[PET-MAD-S 1.6 (machine-learned potential)] rhombohedral Bi2Te3 (space group R-3m), Si substituting for Te (6-fold site), 1 in 21 (remark: doubtful: it includes the strain energy of another functional's geometry): substitution energy = 2.63 eV
[HSE06] LaRu2Ga2 (space group I4/mmm), Pd substituting for Ru, 1 in 10: substitution energy = -1.40 eV
[r2SCAN] ordered GaTe0.5S0.5, substitutional silicon on the gallium site (next to 1 Ga, 1 S and 2 Te) in a sheet, sublattice concentration 1/16 (remark: doubtful): substitution energy = 1.63 eV
[HSE06] Ca4MgIn3 (space group R-3m), Ge substituting for In (14-fold site), 1 in 12: substitution energy = 0.00 eV
[LDA] hexagonal Pd-Cu-Sn compound PdCu2Sn2 (space group P-6m2), substitutional platinum on the palladium site, sublattice concentration 1/6 (remark: doubtful: it includes the strain energy of another functional's geometry): substitution energy = 0.13 eV
[PBEsol] chalcopyrite CdGeAs2, substitutional silver on the cadmium site, sublattice concentration 1/10: substitution energy = 0.85 eV
[HSE06] trigonal HfWSi2C4 (space group P3m1), substitutional aluminum on the silicon site (site 1 of 2), sublattice concentration 1/8 (remark: doubtful: it includes the strain energy of another functional's geometry): substitution energy = 0.49 eV
[r2SCAN+rVV10] MnRh2Ga (space group Fm-3m), Cu substituting for Mn, 1 in 8: substitution energy = 1.04 eV